Simulation summary

Calculations on the Ruddlesden-Popper phase Ca4Ti3O10 (epitaxial (001) film, 0% in-plane biaxial strain, P21/c symmetry) with HSE06 on r²SCAN+rVV10 geometries (remark: not checked against measurements; the Ruddlesden-Popper cell can't hold tilts that may lower it) yield a calculated bandgap of 4.00 eV.

With LDA, we obtain for layered hexagonal (held flat) AlN with Zn on 16.7% of the cation sites and Zr on 16.7% of the cation sites (clamped to the wurtzite phase's (0001) plane at +3% biaxial strain, one quasi-random Al32Zn8Zr8N48 cell) (remark: the same calculation in HSE06 missed its lab check) a calculated bandgap (counting any defect levels) of 0.44 eV.

Calculations on a bilayer of PtSSe (S-Pt-Se from the bottom) on PtS2 in AbC AcB stacking (sites lettered from the bottom, anions in capitals, strained to a common lattice) with HSE06 on r²SCAN+rVV10 geometries (remark: not checked against measurements) yield a calculated bandgap of 1.64 eV.

With r²SCAN+rVV10, we obtain for Ti-site co-substituted CaTiO3 perovskite (1 Ga + 1 Ta, 8-f.u. cell) (energetically preferred among sampled configurations, mechanically free, P1 structure) (remark: not checked against measurements) a calculated bandgap of 2.80 eV.

With HSE06 on r²SCAN+rVV10 geometries, we obtain for Ba-doped tetragonal (P42/nmc) Hf0.5Zr0.5O2 with Ba on 6.25% of cation sites and compensating vacancies on 3.12% of O sites (epitaxially strained to the (001) plane of the polar phase at 0% biaxial strain, in its own lowest-energy orientation, single Hf15Zr15Ba2O62 SQS) (remark: not checked against measurements; the tetragonal cell is distorted, and is tetragonal only on average) a calculated bandgap (counting any defect levels) of 5.52 eV.

With HSE06 on r²SCAN+rVV10 geometries, we obtain for antipolar orthorhombic (Pbca) Hf0.5Zr0.5O2 doped with 12.5 cat.% La, charge-compensated by oxygen vacancies on 3.12% of the O sites (epitaxially strained to the (001) plane of the polar phase at 0% biaxial strain, in its own lowest-energy orientation, single Hf14Zr14La4O62 SQS) (remark: not checked against measurements) a calculated bandgap (counting any defect levels) of 5.31 eV.

Calculations on BaTiO3 (perovskite, 8 f.u. cell, 1 Sc in place of Ti, 1 F in place of O) (lowest in energy of the arrangements tried, relaxed to σ_ij = 0, Cm space group) with HSE06 on r²SCAN+rVV10 geometries (remark: not checked against measurements) yield a calculated bandgap of 3.71 eV.

Calculations on layered hexagonal (held flat) ZnO with Si on 2.08% of the cation sites and compensating vacancies on 2.08% of the cation sites (stress-free, one quasi-random Zn46SiO48 cell) with GGA-PBEsol (remark: the same calculation in HSE06 missed its lab check) yield a calculated bandgap (counting any defect levels) of 0.70 eV.

Calculations on BaZrO3 (perovskite, 8 f.u. cell, 1 Y in place of Zr, 1 F in place of O) (lowest in energy of the arrangements tried, relaxed to σ_ij = 0, Cm space group) with DD-PBE0 on r²SCAN+rVV10 geometries (remark: not checked against measurements) yield a calculated bandgap of 5.11 eV.

With r²SCAN, we obtain for antipolar orthorhombic (Pbca) ZrO2 with Ho on 12.5% of the cation sites and compensating vacancies on 3.12% of the O sites (stress-free, one quasi-random Zr28Ho4O62 cell) (remark: not checked against measurements; 4f levels left out) a calculated bandgap (counting any defect levels) of 4.15 eV.

With HSE06 on r²SCAN+rVV10 geometries, we obtain for wurtzite AlN co-doped with Mg (8.33% of cation sites) and Ti (8.33% of cation sites) ((0001) film, ε_xx = ε_yy = +2%, single SQS cell (Al40Mg4Ti4N48), lowest unconstrained switching pathway found, 48 f.u. switched) a calculated bandgap (at the transition state) of 2.87 eV.

Calculations on wurtzite BeO with Zn on 25% of the cation sites (stress-free, one quasi-random Be36Zn12O48 cell) with GGA-PBEsol (remark: the same calculation in HSE06 missed its lab check) yield a calculated bandgap (counting any defect levels) of 3.92 eV.

With HSE06 on r²SCAN+rVV10 geometries, we obtain for Zn-Mo codoped zincblende AlN with 25% and 8.33% of the cations replaced, respectively (σ = 0, single SQS configuration, Al32Zn12Mo4N48) (remark: this method missed its lab check) a calculated bandgap (counting any defect levels) of 1.42 eV.

Calculations on wurtzite AlN co-doped with Si on 8.33% of cation sites and C on 8.33% of anion sites (stress-free, one Al44Si4C4N44 SQS, homogeneous ferroelectric reversal along the path through the layered-hexagonal nonpolar reference) with HSE06 on r²SCAN+rVV10 geometries yield a calculated bandgap (at the transition state) of 4.39 eV.

With HSE06 on r²SCAN+rVV10 geometries, we obtain for wurtzite Zn0.67Mg0.33O with lanthanum substituted on 4.17% of cation sites and a compensating cation-vacancy concentration of 2.08% of cation sites (stress-free, one Zn29Mg16La2O48 SQS, most favourable unconstrained ferroelectric reversal path identified in a cell of 48 f.u.) a calculated bandgap (at the transition state) of 3.42 eV.

Calculations on tetragonal P42/nmc HfO2 with Ca and Ta substituting 6.25% and 12.5% of the cations, respectively (σ = 0, single SQS configuration, Hf26Ta4Ca2O64) with HSE06 on r²SCAN+rVV10 geometries (remark: not checked against measurements; the tetragonal cell is distorted, and is tetragonal only on average) yield a calculated bandgap (counting any defect levels) of 5.53 eV.

Calculations on cation-codoped polar orthorhombic ZrO2 containing Zn (6.25% of cation sites) and W (6.25% of cation sites) (σ = 0, single SQS configuration, Zr28Zn2W2O64) with LDA (remark: not checked against measurements) yield a calculated bandgap (counting any defect levels) of 2.53 eV.

With GGA-PBEsol, we obtain for cation-codoped polar orthorhombic ZrO2 containing Mg (6.25% of cation sites) and W (6.25% of cation sites) (σ = 0, single SQS configuration, Zr28Mg2W2O64) (remark: not checked against measurements) a calculated bandgap (counting any defect levels) of 2.61 eV.

Calculations on Hf0.5Zr0.5O2 in the antipolar orthorhombic phase, space group Pbca (No. 61) (epitaxially strained to the (011) plane of the polar phase at -2% biaxial strain, in its own lowest-energy orientation, single Hf16Zr16O64 SQS) with GGA-PBEsol (remark: not checked against measurements) yield a calculated bandgap of 3.99 eV.

Calculations on layered hexagonal (held flat) GaN with Zn on 25% of the cation sites and Sn on 25% of the cation sites (stress-free, one quasi-random Ga24Zn12Sn12N48 cell) with r²SCAN (remark: the same calculation in HSE06 missed its lab check) yield a calculated bandgap (counting any defect levels) of 0.28 eV.

With HSE06 on r²SCAN+rVV10 geometries, we obtain for TiO2 (α-PbO2 prototype, 16 f.u.) with 1 Nd-for-Ti and 1 Ta-for-Ti substitutions (energetically preferred among sampled configurations, mechanically free, P1 structure) (remark: not checked against measurements; the α-PbO2-type cell is partly reconstructed; the α-PbO2-type cell's phonons weren't tested; 4f levels left out) a calculated bandgap of 4.32 eV.

With rev-vdW-DF2, we obtain for ZrSSe (S-Zr-Se upward) on SnS2, AbC AcB stacked heterobilayer (stacking sequence read from the bottom up, capital letters denote anions, lattice-matched by strain) (remark: not checked against measurements) a calculated bandgap of 0.41 eV.

Calculations on double-layer WSSe with AbA BcB stacking order and Se-terminated outer surfaces (planes Se, W, S, S, W, Se) (out-of-plane pressure of 4 GPa, stacking labeled bottom to top, anions in uppercase) with HSE06 on r²SCAN+rVV10 geometries (remark: not checked against measurements) yield a calculated bandgap of 1.28 eV.

Calculations on CdI2-type ZnCl2 on PtS2 in antiparallel AbC AcB stacking (stacking sequence read from the bottom up, capital letters denote anions, lattice-matched by strain) with HSE06 on r²SCAN+rVV10 geometries (remark: not checked against measurements) yield a calculated bandgap of 2.67 eV.